Computed values

crystal, functional, minimum adsorbate–surface C–Ir distance [Å], longest Ir-C bond length in the adsorbate [Å], longest C–C bond in the adsorbed species [Å], Ir–H bond distance in the adsorbate [Å], C–H bond distance in the adsorbate [Å]
Ir(C2H4)2Cp adsorbed on Ir(111), rev-vdW-DF2, 2.12, 2.33, 1.46, 1.82, 1.24